LDA on r2SCAN+rVV10 geometries predicts that a freestanding (011)-oriented nonpolar Pbcn HfO2 thin film with a thickness of 8 cation layers (indexed on a 4.9 × 5.7 × 5.2 Å cell, bare) (remark: not checked against measurements) has a surface energy (mean of both faces) of 1.88 J/m2, an energy relative to the bulk monoclinic (P21/c) phase of 740.5 meV per cation, an energy of the crystal that it was cut from relative to the bulk monoclinic (P21/c) phase of 184.9 meV per cation and a magnitude of the difference between its faces' vacuum levels of 0.00 eV.